{"formula": "clean W(110) surface", "case": "reaction HBpin → C6H12BO2* + H* (by C-H scission; HBpin = pinacolborane), 1.13 nm² periodic slab model", "xc": "r2SCAN+rVV10", "QTAIM charge of the reacting W atom at the transition state [e]": 0.25, "QTAIM charge of the reacting C atom at the transition state [e]": -0.24, "QTAIM charge of the reacting H atom at the transition state [e]": -0.11}